Simulation summary

IrAl (space group Pm-3m), on the lattice of CoAl by DFT (PBE) => bulk modulus 470 GPa
orthorhombic Sn₂Ag₃Ni₃ (space group Pmm2, orthorhombic) by DFT (PBEsol) => formation energy 0.0 eV per atom
monoclinic hafnium oxide (space group C2/m, monoclinic), (100) plane strained biaxially by +0.8% by r2SCAN meta-GGA (remark: doubtful) => hole mass (harmonic mean over directions) 4.967 m_e
platinum disulfide, atomically thin sheet, lattice parameters set to PtSe₂ values by DFT (PBEsol) => electron affinity 4.8 eV
K3Sb (space group P63/mmc), at 2 GPa by HSE06@PBE => calculated band gap 1.2 eV [observed: K3Sb (hexagonal, P63/mmc): band gap 1.1 eV (n-type photocathode)]
NaGaSeTe (space group P4mm) by DFT (PBEsol) => formation energy -0.4 eV per atom
hexagonal WZrC₂ (space group P6̄m2, hexagonal), ε = +2.4% along [11̄00], all other strain components zero by DFT (PBEsol) => mean distance to the nearest neighbour 2.243 Å, shortest distance from Zr to its first shell of neighbours 2.378 Å, longest distance from Zr to its first shell of neighbours 2.380 Å
PbSnO2, sheet, +2% uniaxial strain in its plane, at right angles to a shortest lattice vector by DFT-LDA => hole mass (harmonic mean over directions) 4.531 m_e, energy relative to the unstrained cell 0.397 meV/atom, uniaxial stress, positive in tension 0.154 N/m
hexagonal lithium disulfide (space group P6₃/mmc, hexagonal) by HSE06 hybrid DFT => calculated smallest direct gap 2.195 eV
tetragonal ordered InP₀.₅As₀.₅ (space group P4̄m2, tetragonal), under 4 GPa by HSE06 hybrid DFT => calculated band gap 0.8 eV
VSSe, sheet, on the lattice of MoSSe by DFT (PBEsol) => density of states within about 0.2 eV of the Fermi level 0.495 states/eV per atom, spin polarisation near the Fermi level -9.54 %, largest spin moment on one atom 0.723 μB
marcasite-type ruthenium diphosphide (space group Pnnm, orthorhombic), uniaxial strain ∥ [100]: +3% by MACE-MPA-0+D3(BJ) (machine-learned potential) => energy relative to the unstrained cell 9.938 meV/atom, uniaxial stress, positive in tension 7.484 GPa